First-principles data

When the reaction Mo(CO)6 → Mo(CO)5* + CO at a full inhibitor layer of (dimethylamino)dimethyl(octyl)silane (bound by SiMe2(nOct)(NMe2) + H* → SiC10H23* + C2H7N; 2.8 per nm²), less one molecule per cell, on a-SiO₂ slab with 4.1 surface OH per nm² (lateral cell area: 1.45 nm²) is calculated with r2SCAN+rVV10 (remark: one patch of a glass that a learned potential made; the reference layer relaxed to a lower form; the slab has a lower form), the d(Mo–O) of the reacting pair at the TS is 2.82 angstrom and the d(Mo–C) of the reacting pair at the TS is 2.98 angstrom.